Si0.5Ge0.5(100)-(2×1), initially with one H on each dimer atom, in which 3.3 H per nm² have been swapped for I, 1.23 nm² cell by r2SCAN+rVV10 (remark: from a provisional projection; one random arrangement of the alloy) → mean ICOHP of the intact back bonds to Ge, Si before the modification (surface Ge bonded to 1 I of the added atoms) -5.16 eV, mean ICOHP of the intact back bonds to Ge, Si after the modification (surface Ge bonded to 1 I of the added atoms) -5.10 eV